Computed values

orthorhombic Zn2CuSr3Si3 (Cmcm), (302) facet | DFT-r2SCAN | surface energy σ 1.0 J m⁻²
Y4Ga2O9 (C2/m), (20-1) surface | DFT-r2SCAN | surface energy σ 0.8 J m⁻²
monoclinic Ti8MgO6 (P2/m), (11-3) facet | DFT-r2SCAN | surface energy σ 1.4 J m⁻²
rhombohedral BeRu7Ti6 (R-3), (21-31) facet | DFT-r2SCAN | surface energy σ 3.2 J m⁻²
orthorhombic Ni2Nb3Si (Imma), (121) facet, non-spin-polarized | DFT-r2SCAN | surface energy σ 2.5 J m⁻²
orthorhombic Ga3Cu2Hf2 (Cmcm), (021) facet | DFT-r2SCAN | surface energy σ 1.8 J m⁻²
monoclinic SnCs2Se3 (C2/m), (20-1) facet | r2SCAN+rVV10 | surface energy σ 0.2 J m⁻²
cubic Cs3Ge13Si4 (Fd-3m), (100) facet | DFT-r2SCAN | surface energy σ 0.4 J m⁻²
cubic Ni4Cu3NdO12 (Im-3), (211) facet | DFT-r2SCAN | surface energy σ 1.6 J m⁻²
orthorhombic GeF2 (P2_12_12_1), (011) facet | r2SCAN+rVV10 | surface energy σ 0.2 J m⁻²
monoclinic Hf8Be8CsTe8 (P2/m), (001) facet | r2SCAN+rVV10 | surface energy σ 0.2 J m⁻²
rhombohedral RhSc3O6 (R-3), (0001) facet | DFT-r2SCAN | surface energy σ 1.6 J m⁻²
monoclinic Sc5Lu6SiO17N (Cm), (130) facet | DFT-r2SCAN | surface energy σ 1.2 J m⁻²
wurtzite BeTe (P63mc), (10-10) surface | DFT-r2SCAN | surface energy σ 0.4 J m⁻²
trigonal AlBiTeO6 (P-31c), (11-24) facet | DFT-r2SCAN | surface energy σ 1.0 J m⁻²
orthorhombic Ru2Ni13Y3 (Cmmm), (210) facet | DFT-r2SCAN | surface energy σ 2.1 J m⁻²
orthorhombic SnLu2O (Cmcm), (150) facet | DFT-r2SCAN | surface energy σ 1.0 J m⁻²
CaCoSi2 (Cmcm), (131) surface, no spin | DFT-r2SCAN | surface energy σ 1.2 J m⁻²
Y2Ni2O7 (Fd-3m), (211) surface, no spin | r2SCAN+U+rVV10 | surface energy σ 2.0 J m⁻²
monoclinic Cd2Zn4N3H6F9 (P2_1), (012) facet | DFT-r2SCAN (remark: perhaps lowered by a distortion) | surface energy σ 0.4 J m⁻²
triclinic SbSeO3F3 (P-1), (001) facet | r2SCAN+rVV10 | surface energy σ 0.1 J m⁻²
Tl2Mg24Te13Se13 (R3), (01-12) surface | DFT-r2SCAN (remark: may be polar) | surface energy σ 0.5 J m⁻²
rhombohedral HfBiLaCaO6 (R3), (11-20) facet | DFT-r2SCAN | surface energy σ 1.0 J m⁻²
orthorhombic Ga2In2Ti7B8 (Pmn2_1), (010) facet | DFT-r2SCAN | surface energy σ 0.7 J m⁻²